crystal, symmetry, method, cohesive energy per atom [eV per atom]
O32Sb11Ta4Tl, P1, r²SCAN, 5.06